Calculated properties

When the (100) facet of Ba8Ca [No. 139] (19.1 Å slab) is calculated with PET-MAD-S 1.6 (machine-learned potential), the E_surf is 0.3 J m⁻². When the (010) facet of Hf2ZrCoCu2Al3 [No. 38] (22.3 Å slab) is calculated with PET-OMat-S (machine-learned potential), the E_surf is 1.8 J m⁻². When the (110) facet of Fe2PtAu [No. 123] (5.7 Å slab) is calculated with DFT-PBEsol, the E_surf is 2.1 J m⁻². When the (010) facet of Al2B3As3Sb2 [No. 44] (3.7 Å slab) is calculated with r²SCAN+D3(BJ) (remark: doubtful: the cells may differ in a second way, such as a distortion that only some of them made, so their differences needn't come from the stated change), the E_surf is 0.8 J m⁻². When the (111) facet of Rb2PdF6 [No. 225] (19.8 Å slab) is calculated with DFT-r2SCAN, the E_surf is 0.1 J m⁻². We ran DFT-PBEsol on the (001) surface of ZnInGa [C2/m] (17.9 Å film) and found that its E_surf is 0.8 J m⁻². When the (010) facet of RuInO4 [No. 13] (11.4 Å slab) is calculated with optB88-vdW (remark: not the ground state; doubtful: it includes the strain energy of another functional's geometry), the E_surf is 1.1 J m⁻². When the (001) facet of RbZnI3 [No. 12] (11.7 Å slab) is calculated with DFT-HSE06, the E_surf is 0.0 J m⁻². We ran DFT-r2SCAN on the (010) surface of Sc6SeS5 [C2/m] (11.0 Å film) and found that its E_surf is 1.1 J m⁻². We ran SCAN+rVV10 on the (010) surface of LaNbO4 [Cmc21] (14.6 Å film) (remark: doubtful: it includes the strain energy of another functional's geometry) and found that its E_surf is 0.9 J m⁻². We ran rev-vdW-DF2 on the (100) facet of Pt7SnSb2 [No. 139] (4.0 Å slab) (remark: doubtful: it includes the strain energy of another functional's geometry) and found that its E_surf is 1.4 J m⁻². We ran DFT-PBEsol on the (101) facet of Ti5GaSb2 [No. 140] (4.6 Å slab) and found that its E_surf is 1.7 J m⁻². We ran PET-OMat-S (machine-learned potential) on the (100) facet of Ti5AlSn2 [No. 140] (10.5 Å slab) and found that its E_surf is 1.6 J m⁻². We ran DFT (LDA) on the (110) facet of Ge5Te6 [No. 12] (11.6 Å slab) (remark: doubtful: it includes the strain energy of another functional's geometry) and found that its E_surf is 0.5 J m⁻². When the (11-20) facet of HfZr2MoC4 [No. 160] (8.1 Å slab) is calculated with DFT-PBEsol, the E_surf is 3.2 J m⁻². We ran DFT-r2SCAN on the (001) facet of GeTe2 [No. 15] (20.1 Å slab) and found that its E_surf is 0.4 J m⁻².